DFT results

[HSE06 on r2SCAN+rVV10 geometries] Mg-substituted wurtzite ZnO (33.3% cation-site substitution), (0001) film, in-plane biaxial strain -1%, a single quasi-random Zn32Mg16O48 configuration, best (lowest) unconstrained path found for reversing P in 48 f.u.: computed band gap (at the transition state) = 3.3 eV
[optB88-vdW//rev-vdW-DF2] reaction Ta(N(CH3)2)3(NH3)* → Ta(HN(CH3)2)(N(CH3)2)2(NH2)* on N-terminated ε-TaN(10-11) (remark: the same calculation in rev-vdW-DF2 missed its lab check): activation barrier from the adsorbed reactant = 0.85 eV
[harmonic transition-state theory on r2SCAN+rVV10//rev-vdW-DF2] the reaction Al(CH3CH(CH2)CH3)2(CH2CHCH2)* → Al(CH3CH(CH2)CH3)2* + CH2CHCH2* on Al/Co-terminated CoAl(110) (remark: the same calculation in rev-vdW-DF2 missed its lab check on barriers; no saddle, as the path falls straight to the products; the slab's lower magnetic state isn't used): log10 of the backward rate constant in s⁻¹ (300 °C, per site at unit coverages) = 10.0, log10 of the reaction probability per collision from the gas (300 °C) = 0.0
[RPBE//rev-vdW-DF2] SiH3Br* dissociation to SiH2Br* + H* at the (110) surface of tungsten (remark: not checked against measurements): reaction energy (each species adsorbed separately) = -0.42 eV
[LDA] 6.25 cat.% Sr-doped tetragonal (P42/nmc) ZrO2 with charge-compensating vacancies on 3.12% of the oxygen sites and the dopants filling consecutive cation planes perpendicular to the c axis of the polar phase, no applied stress or strain, modeled with a Zr30Sr2O62 cell (remark: the same calculation in r2SCAN+rVV10 missed its lab check; the tetragonal cell is distorted, and is tetragonal only on average): mean static permittivity (at fixed strain) = 30.4, lowest principal static permittivity (at fixed strain) = 27.8, middle principal static permittivity (at fixed strain) = 30.3, highest principal static permittivity (at fixed strain) = 33.2
[r2SCAN-D4//ωB97X-D3(BJ)] gas-phase dissociative electron attachment e⁻ + MeSO3H → CH2SO2OH⁻ + H, parent molecule: methanesulfonic acid (remark: not checked against measurements): thermochemical threshold energy at 0 K = 2.05 eV
[LAK on r2SCAN geometries] amorphous InGaZnO4 of low density (4.75 g/cm³), In atom (bonded to 5 O at 2.08 to 2.41 Å), defect-free, quenched sample 8 (remark: such values missed their lab check, which had only other elements; a learned potential made the glass): quadrupole coupling C_Q of ¹¹⁵In = -157 MHz
[GGA-PBEsol] monoclinic (P21/c) HfO2 with Gd on 6.25% and Ce on 3.12% of cation sites and compensating vacancies on 1.56% of O sites, unstressed, disorder represented by a single Hf29Gd2CeO63 quasirandom cell (remark: not checked against measurements): mean optical permittivity = 5.01
[r²SCAN] antipolar orthorhombic (Pbca) HfO2 with Al on 6.25% of the cation sites, Sc on 6.25% of the cation sites and compensating vacancies on 3.12% of the O sites, stress-free, one quasi-random Hf28Al2Sc2O62 cell (remark: not checked against measurements): energy relative to the polar Pca21 phase = -3.9 meV per formula unit
[r2SCAN+rVV10] MFM capacitor at V = 0 (film: Pca21 HfO2 (001), both electrodes: Ta (110)), 8 cation planes thick, bcc Ta strained to fit the film, abrupt single-domain model, polarization counted from cubic fluorite, at the interface that the polarization points toward (remark: not checked against measurements): areal density of contacts from the film's O to the electrode's Ta = 8.9 per nm², shortest length of contacts from the film's O to the electrode's Ta = 2.02 Å, mean length of contacts from the film's O to the electrode's Ta = 2.09 Å, areal density of contacts from the film's Hf to the electrode's Ta = 36.9 per nm², shortest length of contacts from the film's Hf to the electrode's Ta = 2.92 Å, mean length of contacts from the film's Hf to the electrode's Ta = 3.45 Å
[TASK] O vacancy near the interface of Hf0.5Zr0.5O2/SiO2 on Si(001), 0.4 Å into the amorphous SiO2 from interface 3, the second interface of SiO2 with Hf0.5Zr0.5O2, at a site bonded to 1 Hf + 1 Si + 1 Zr (remark: one site in one model; shallow levels aren't counted): stable charge across the gap of Si = 0.00 e
[GGA-PBEsol] a single Ru adatom on Cu(111) (remark: the same calculation in r2SCAN+rVV10 missed its lab check on metal adatoms): adsorption energy from the free atom (negative if bound) = -3.868 eV
[PBE0-D3(BJ)//ωB97X-D3(BJ)] gas-phase dissociative ionization e⁻ + HNsBu2 → CH3CH2CHNHCH(CH3)CH2CH3⁺ + CH3 + 2 e⁻, parent molecule: di-sec-butylamine: thermochemical threshold energy at 0 K = 8.26 eV
[rev-vdW-DF2] atomic O on the Si-terminated C54-TiSi2(111) surface, axes a < b < c, the most weakly bound atom of an adsorbed layer of 4.4 O atoms/nm² (3 per cell), with the others left on the surface, most stable site (remark: the clean surface is partly reconstructed): largest displacement of a host atom (in the cell, from all its O atoms together) = 1.15 Å, strain energy of the host lattice (in the cell, from all its O atoms together) = 1.80 eV
[ωB97M-V//ωB97X-D3(BJ)] dissociation of SbH2(SH) into SbH(SH) and H in the gas phase (remark: not checked against measurements): bond dissociation energy at 0 K = 2.64 eV
[HSE06] diamond-cubic Ge in Fd-3m, vacancy of Ge next to interstitial O, at the measured lattice, charge -1, spin 1/2, about Cs symmetry, nucleus: Ge with 4 Ge at 2.46 to 2.55 Å, 5.55 Å from the atom with the most spin (remark: probably depends on the cell's size; sensitive to the k-mesh; the isotropic part lacks core polarization): isotropic ⁷³Ge hyperfine coupling a = -37.3 MHz, axial ⁷³Ge hyperfine coupling b (A∥ = a + 2b) = -2.47 MHz
[r2SCAN with HSE06 band edges] B-Ta2O5 in C2/c, Be on Ta's site, in the growth that favours it most, with chemical potentials relative to the elements of -4.85 eV for Be and -8.07 eV for Ta (remark: not checked against measurements): formation energy with Fermi level at valence band top (charge +3) = 1.57 eV, formation energy with Fermi level at valence band top (charge +2) = 2.37 eV, formation energy with Fermi level at valence band top (charge +1) = 3.56 eV, formation energy with Fermi level at valence band top (charge 0) = 5.00 eV, formation energy with Fermi level at valence band top (charge -2) = 8.62 eV, formation energy with Fermi level at valence band top (charge -3) = 9.85 eV
[ωB97X-D3(BJ)] gaseous MoCl4(OH), name: tetrachloro(hydroxo)molybdenum: shortest Mo-Cl distance (center to ligand) = 2.221 Å, longest Mo-Cl distance (center to ligand) = 2.319 Å, Mo-O distance = 1.824 Å, smallest Cl-Mo-Cl angle = 90 degrees, largest Cl-Mo-Cl angle = 176 degrees, smallest Cl-Mo-O angle = 87 degrees
[r2SCAN ΔSCF] a-In–Ga–Zn–O with cation ratio In:Ga:Zn = 4:1:1, In atom (neighbours O at 2.05, 2.09, 2.14 and 2.20 Å; H at 1.85 Å; nearest metal In at 3.08 Å; 1.85 Å from the defect) at interstitial H (charge -1; as H on metal; nearest metals In at 1.9 Å, In at 2.1 Å, In at 2.9 Å, In at 3.0 Å and Zn at 3.4 Å) (remark: not checked against measurements; a learned potential made the glass; usually not the lowest form at this charge; without the cell's charged background, about 0.2 eV higher per unit of positive charge): core-level In 3d binding-energy shift (relative to its element's mean in the defect-free film) = -0.08 eV
[PBEsol + non-self-consistent spin-orbit coupling on rescaled r2SCAN geometries] Ru2Si in Pnma, freestanding 0.44 nm thick membrane with (100) surface orientation, made, atomic layers: 10, termination: Ru on Si (both faces), unrelaxed first interlayer spacing: 0.18 Å, temperature: 300 K, current direction: [001] (remark: not checked against measurements; functionals differ widely on its moments): ballistic conductance per width (Fermi level shifted by -0.2 eV) = 2.93 G₀/nm, ballistic conductance per width (Fermi level shifted by -0.1 eV) = 3.07 G₀/nm, ballistic conductance per width (Fermi level shifted by +0.1 eV) = 2.06 G₀/nm, ballistic conductance per width (Fermi level shifted by +0.2 eV) = 1.97 G₀/nm
[ωB97M-V//PBE0-D3(BJ)] gas-phase reaction ZnMe(OEt) → Zn(OEt) + Me (remark: this method missed its lab check): bond dissociation enthalpy at 298 K = 319.2 kJ/mol, Gibbs energy of reaction at 298 K and 1 bar = 277 kJ/mol, Gibbs energy of reaction at 500 K and 1 bar = 246 kJ/mol, Gibbs energy of reaction at 700 K and 1 bar = 215 kJ/mol
[scalar-relativistic r2SCAN] an isolated pair of neutral Cd and Tl atoms, lowest electronic state found, positive if the Tl end is positive: dipole moment (0.9 Å apart) = 0.70 D, dipole moment (1 Å apart) = -0.68 D, dipole moment (1.1 Å apart) = 1.10 D, dipole moment (1.2 Å apart) = 0.34 D, dipole moment (1.3 Å apart) = 0.00 D, dipole moment (1.4 Å apart) = -0.04 D
[r2SCAN molecular dynamics] fluorinated m-HfO2(-111) (18.3 F/nm²), one impact of a neutral 15 eV Ar atom, incident along the normal, aimed at a point 0.1 Å from the highest atom, which is F, on a line that passes 0.08 Å from F 1.8 Å above the top and 0.69 Å from Hf at the top, slab at 0 K, depths below the host's highest atom, negative above it (remark: the total energy wasn't well conserved; one trajectory, not a mean): kinetic energy of the slab (at 108.1 fs) = 5.86 eV, kinetic energy of the slab (at 150.1 fs) = 5.00 eV
[harmonic transition-state theory on r2SCAN+rVV10//rev-vdW-DF2] dissociation of adsorbed Mo(CH3C(O)CHC(CH2)O) into Mo* and CH3C(O)CHC(CH2)O* on Mo(111) (remark: the same calculation in rev-vdW-DF2 missed its lab check on barriers; the barrier may be far too high, as the path may not begin at the reactant's lowest pose): log10 of the forward rate constant in s⁻¹ (200 °C) = 9.2, log10 of the forward rate constant in s⁻¹ (300 °C) = 10.0, log10 of the forward rate constant in s⁻¹ (400 °C) = 10.5, log10 of the backward rate constant in s⁻¹ (300 °C, per site at unit coverages) = 10.9
[ωB97M-V/SMD//B3LYP-D4] cleavage of the Si–O bond in Si(OH)F2-OH by aqueous HF, 3 extra explicit H2O, [etchant] = 1 M, associative pathway (remark: this method missed its lab check): Gibbs energy of the reactant complex relative to the separated reactants (25 °C) = 16.9 kJ/mol, Gibbs energy of the first transition state relative to the separated reactants (Si-F forms and H transfer, 25 °C) = 31.8 kJ/mol, Gibbs energy of the first intermediate relative to the separated reactants (adduct, 25 °C) = 10.3 kJ/mol, Gibbs energy of the second transition state relative to the separated reactants (H transfer, 25 °C) = 11.7 kJ/mol, Gibbs energy of the second intermediate relative to the separated reactants (adduct, 25 °C) = 9.5 kJ/mol, Gibbs energy of the product complex relative to the separated reactants (25 °C) = 7.7 kJ/mol
[a collision-limit estimate on PBE0-D3(BJ)] the gas-phase reaction ScCl3(NMe3) → ScCl3 + NMe3 (remark: not checked against measurements): log10 of an upper bound on the high-pressure rate constant in s⁻¹ (200 °C) = -0.7, log10 of an upper bound on the high-pressure rate constant in s⁻¹ (300 °C) = 2.7, log10 of an upper bound on the high-pressure rate constant in s⁻¹ (400 °C) = 5.0
[HSE06] B-diniobium pentoxide in C2/c, hydrogen interstitial: distance from the H atom to its nearest neighbour, O (charge +1) = 0.97 Å, distance from the H atom to its nearest neighbour, O (charge 0) = 0.97 Å
[PBE0-D3(BJ)] gas-phase reaction SiMe3(NC4H8) → SiMe3 + NC4H8, NC4H8: pyrrolidino (remark: not checked against measurements): bond dissociation enthalpy at 298 K = 369.0 kJ/mol, reaction entropy at 298 K and 1 bar = 183 J/(mol K)
[r2SCAN on r2SCAN+rVV10 geometries] α-cristobalite SiO2(101) with 4.9 single silanols per nm², F atom (in C2H5F4W; bonded to W; accepting an H bond from O; one of 3 alike) of the adsorbed product of the step O-WF5* + BEt3 → O-WEtF4* + BEt2F (earlier: WF6 binds at O-H and loses F as HF), coverage 0.61 per nm² (remark: the product may have lower forms): Bader charge of F (ground state) = -0.63 e, Bader charge of F (with the core hole, counting its charge) = 0.03 e, adsorbate's gain of Bader electrons with the core hole (which overstates the charge transfer) = 0.15, range of the initial-state F 1s shifts over the like atoms (highest less lowest) = 0.45 eV
[r2SCAN+rVV10] one He atom on free-standing graphene with a six-atom hole (one ring) whose 6 rim atoms each carry one H: zero-point correction to the energy relative to the free gas (at the transition state for passing through) = 0.055 eV
[one-shot HSE06 on r2SCAN+rVV10 orbitals and geometries] free-standing (100) film of 8 cation layers cut from body-centred tetragonal (P42/mnm) ZnO, Miller indices referred to a 5.5 × 5.5 × 3.3 Å cell, clean surface (remark: not checked against measurements; the k-mesh can miss a band edge): ionisation energy (mean of both faces) = 6.95 eV, electron affinity (mean of both faces) = 4.42 eV, computed band gap (counting any surface states) = 2.5 eV
[optB88-vdW//rev-vdW-DF2] scission of a ring bond in cyclo[C(CH)CH(O)CHCCCH]*, yielding CHCCHCCCHCHO*, on Ru(10-11) (remark: not checked against measurements): reaction energy (each species adsorbed separately) = -0.51 eV